DFT results

Y$_{2}$FeIn [P4/mmm, no. 123] by DFT-r2SCAN → Y 4d partial density of states at the Fermi level per eV per Y atom 0.53, Fe 3d partial density of states at the Fermi level per eV per Fe atom 1.10, In 5s partial density of states at the Fermi level per eV per In atom 0.017, In 5p partial density of states at the Fermi level per eV per In atom 0.34
BiSc6S4 [Cmcm] by DFT-r2SCAN → mean Bader atomic volume of bismuth 40.5 Å3, mean Bader atomic volume of scandium 12.6 Å3, mean Bader atomic volume of sulfur 25.1 Å3
Hf2CSb [R-3m] by DFT-r2SCAN → V$_{zz}$(Sb) -16.0 ×10²¹ V/m², EFG asymmetry (Sb) 0.00, magnitude of the Sb quadrupole coupling constant 210 MHz, highest zero-field quadrupole resonance frequency of the Sb nuclei 63.1 MHz
CaGaTeO$_{5}$ [C2/c, no. 15] by DFT-r2SCAN → calculated energy gap including spin-orbit interaction 0.00 eV